At the r²SCAN+SOC level, the point defect B$_\text{i}^{0}$ in Mo$_{6}$NbTa$_{5}$ in Immm (calculated in a cell of 24 atoms) shows a mean density of states in a window of roughly ±0.4 eV centred on E$_{F}$ of 0.622 states/eV per atom.
At the r2SCAN meta-GGA level, the point defect Mg$_\text{i}^{0}$ in F$_{5}$MgNi in C2/c (calculated in a cell of 28 atoms) (remark: not the ground state) shows a total magnetic moment per cell of 8.003 μ_B and a largest local magnetic moment (spin contribution) of 1.965 μ_B.